DFT results

Compound  Symmetry  Functional  Result
Zn3Ga2Al2  P-1  r2SCAN  ε_1 at 633 nm -27; imaginary relative permittivity (2nk) at 633 nm 28
RbGdAgTe3  #63  r2SCAN+rVV10  shortest Ag–Te distance 2.76 Å; shortest Gd–Te distance 3.10 Å; shortest Rb–Te distance 3.65 Å
NiIrVS4  #74  HSE06  computed band gap E_g 0.36 eV
HfTiNi2Cu2Al2  P-4m2  r2SCAN  ε_1 at 633 nm 4.0; imaginary relative permittivity (2nk) at 633 nm 12